[HSE06 (relaxed in HSE06) + transition-state theory with r2SCAN prefactors] interstitial hydrogen in amorphous indium gallium magnesium oxide (In:Ga:Mg = 1:1:1), 154-atom supercell, sample 5 (remark: a learned potential made the glass; the activation energy is too high, to judge by measurements on In-Ga-Zn oxides): log10 of the defect diffusion coefficient in cm²/s for charge state +1 at 100 °C = -26.2, log10 of the defect diffusion coefficient in cm²/s for charge state +1 at 200 °C = -20.6, log10 of the defect diffusion coefficient in cm²/s for charge state +1 at 300 °C = -16.9, log10 of the defect diffusion coefficient in cm²/s for charge state +1 at 400 °C = -14.4